## lithium lead cerium selenide (LiPb2CeSe4) (#10)
r²SCAN+rVV10 results
crystal binding energy relative to isolated atoms: 4.13 eV atom⁻¹
ρ$_{calc}$: 6.68 g/cm³

## tetragonal Ti$_{2}$CoNiPt$_{2}$Al$_{2}$ (P$\bar{4}$m2, no. 115)
DFT (r2SCAN) results
unsigned quadrupole coupling constant (QCC) of Co: 4.60 MHz
Co NQR frequency ν$_{NQR}$ (highest line): 0.982 MHz

## Sr3Ta6Si4O26 (P-62m), W on Ta's site, in the growth that favours it most
r²SCAN with HSE06 band edges results
remark: further charges may be stable
formation energy (E$_{F}$ = E$_{g}$/2): -0.94 eV

## 2H-WTe$_{2}$, I$_{\mathrm{Te}}$
hybrid DFT (HSE06) results
remark: further charges may be stable
(0/1+) charge transition level above the VBM: 1.00 eV
donor ionization energy (0/1+): 0.24 eV

## PdCuAuGa (Pmmm), 197Au Mössbauer spectrum
DFT (r2SCAN) results
Au Mössbauer ΔE$_{Q}$: -1.66 mm/s
principal EFG component V$_{zz}$ at the Au site: -14.6 ×10²¹ V/m²
EFG asymmetry parameter η at the Au site: 0.68

## tetragonal Ti$_{5}$Mn$_{4}$In (P4/mmm, no. 123)
r²SCAN+SOC results
MCA constant: -0.0018 MJ/m³
E$_{MAE}$: -0.0004 meV per magnetic atom

## inverse spinel Mg$_{2}$SnO$_{4}$ (Imma, no. 74), V$_{\mathrm{Mg}}$, Wyck. 4c, x/a = 0.25, y/b = 0.25, z/c = 0.25
hybrid DFT (HSE06) results
(2−/1−) charge transition level above the VBM: 2.02 eV
(2−/1−) charge transition level below the CBM: 2.46 eV

## triclinic CaSc$_{2}$MoO$_{6}$ (P1, no. 1)
r²SCAN+U results
per-axis rms displacement of Ca atoms from equilibrium at 298 K: 0.079 Å
per-axis rms displacement of Sc atoms from equilibrium at 298 K: 0.066 Å
per-axis rms displacement of Mo atoms from equilibrium at 298 K: 0.059 Å
per-axis rms displacement of O atoms from equilibrium at 298 K: 0.077 Å

## orthorhombic Mg$_{2}$Ir$_{2}$B (Immm, no. 71)
DFT (r2SCAN) results
principal EFG component V$_{zz}$ at the Ir site: -31.2 ×10²¹ V/m²
EFG asymmetry parameter η at the Ir site: 0.58

## monoclinic La$_{2}$RhAgAu (P2$_{1}$/m, no. 11)
DFT (r2SCAN) results
principal EFG component V$_{zz}$ at the Au site: -21.5 ×10²¹ V/m²
EFG asymmetry parameter η at the Au site: 0.63

## La5Ir2In2 (Cmce), 193Ir Mössbauer spectrum
DFT (r2SCAN) results
Ir Mössbauer ΔE$_{Q}$: -5.98 mm/s
principal EFG component V$_{zz}$ at the Ir site: -37.0 ×10²¹ V/m²
EFG asymmetry parameter η at the Ir site: 0.54

## cubic TiW(100) [bcc (100)] on orthorhombic Sr$_{3}$GeO(010)
r²SCAN+rVV10 results
interfacial dipole shift: 1.89 eV